Q: What does r2SCAN give for Zn₂BeP₂ in P4₂/nmc, no. 137?
A: The volume per atom is 16.5 Å³/atom.

Task: estimate the PBE result for Zn₂TiSc in Fm-3m, no. 225.
Answer: E_form -0.24 eV/atom